First-principles data

Task: estimate the r²SCAN result for the (110) face of Ti₄AgAl₅ [P4/mmm, no. 123] (8.0 Å thick).
Answer: WF 4.21 eV

Q: What does r²SCAN give for the (110) face of HfTaMn₂ [P4/mmm, no. 123] (8.7 Å thick) (remark: doubtful)?
A: The WF is 4.55 eV.

Q: What does PBEsol give for a (001)-cut slab of CeTeCl (approx. thickness 8 Å, Se instead of the outermost Te)?
A: The WF is 4.67 eV.

Q: What does PBEsol give for the (112̄0) face of NiAs-type titanium monoselenide (5.0 Å thick)?
A: The WF is 3.87 eV.

Task: estimate the HISS result for the (112̄0) face of Ta₂W [P3̄m1, no. 164] (9.1 Å thick).
Answer: WF 4.96 eV

Task: estimate the MS1 result for a (112̄0)-cut slab of SrPtAs (≈11-Å-thick layer with the outermost Sr substituted by Ca, indices in the ordered crystal's lattice basis).
Answer: WF 4.08 eV

Q: What does PBEsol give for the (112̄0) face of HfZrAsP [P6̄m2, no. 187] (7.4 Å thick)?
A: The WF is 4.04 eV.

Q: What does r2SCAN+SOC give for the (100) face of TiMo₆ [Fmmm, no. 69] (7.8 Å thick)?
A: The WF is 3.88 eV.

Q: What does HSE06 give for the (101̄0) face of La₂Cu₃Ga₆ [P6̄2m, no. 189] (19.7 Å thick) (remark: doubtful: the cells may differ in a second way, such as a distortion that only some of them made, so their differences needn't come from the stated change)?
A: The WF is 3.55 eV.

Task: estimate the r²SCAN result for the (100) surface of SrAg2Te2 [I4/mmm] (6.3 Å film).
Answer: WF 3.82 eV

Q: What does PBEsol give for the (001) face of Zr₄NbC₄ [I4/m, no. 87] (4.7 Å thick)?
A: The WF is 3.42 eV.

Q: What does HSE12s give for the (11-20) surface of Fe2Co2Ni [R3m] (7.4 Å film)?
A: The WF is 3.89 eV.

Task: estimate the PBEsol result for the (010) face of CrCo₅ [Cm, no. 8] (6.2 Å thick) (remark: doubtful: the cells may be in different spin or electronic states, so their differences needn't come from the stated change).
Answer: WF 4.52 eV

Task: estimate the SG4 result for a (100)-cut slab of YNiSiN (≈7-Å-thick layer with the outermost Ni substituted by Co, indices in the ordered crystal's lattice basis).
Answer: WF 3.62 eV

Task: estimate the HSE06 result for the (001) surface of Zr2CoGe [P21/m] (13.7 Å film).
Answer: WF 2.85 eV

Q: What does TM give for the (100) surface of BaGaSbF [P4/nmm] (4.8 Å film)?
A: The WF is 3.58 eV.

Q: What does r²SCAN give for the (110) face of Pt₂AgB [P2₁/m, no. 11] (12.5 Å thick)?
A: The WF is 4.97 eV.

Q: What does HSE06 give for the (100) face of Pd₄Au₃Al [I4/mmm, no. 139] (10.2 Å thick)?
A: The WF is 5.03 eV.

Task: estimate the r²SCAN result for the (001) face of SrNiGe₂ [Cmcm, no. 63] (8.3 Å thick).
Answer: WF 3.67 eV

Task: estimate the HSE06 result for the (100) face of Pd₃Bi [Pmma, no. 51] (11.7 Å thick).
Answer: WF 4.51 eV

Task: estimate the r²SCAN result for the (101) face of FeAu₄ [I4/mmm, no. 139] (8.4 Å thick).
Answer: WF 4.97 eV

Task: estimate the PBEsol result for the (101) face of Sc₂HfRu₃ [P4/mmm, no. 123] (9.1 Å thick).
Answer: WF 3.66 eV

Q: What does HISS+SOC give for the (100) surface of LaPdSb2 [P4/nmm] (6.7 Å film)?
A: The WF is 4.03 eV.

Q: What does optB88-vdW give for the (100) face of BaSr₈Ca₄ [I4/m, no. 87] (14.8 Å thick)?
A: The WF is 2.57 eV.